Within r2SCAN, a (02-21) slab of rhombohedral Sc2ZrRe5 in R-3m, #166 is found to have a work function of 3.07 eV. Within r2SCAN, a (110) slab of tetragonal YAu2 in I4/mmm, #139 is found to have a work function of 3.75 eV. Within r2SCAN+rVV10, the (010) surface of Ta2Mn2SiP in Pmc21 is found to have a work function of 4.22 eV. Within r2SCAN, the (0001) surface of KSc3Zr2S6 in R-3m is found to have a work function of 2.43 eV. Within r2SCAN, a (10-11) slab of hexagonal Lu2PtSi3 in P6/mmm, #191 is found to have a work function of 3.44 eV. Within r2SCAN, a (011) slab of orthorhombic SrRhAl4 in Cmcm, #63 is found to have a work function of 3.44 eV. Within r2SCAN, the (010) surface of Mg7Pt23Au4 in Cmmm is found to have a work function of 4.70 eV. A (101) slab of tetragonal TiFeCo2 in P4/mmm, #123 was studied in r2SCAN, where its work function equals 4.28 eV.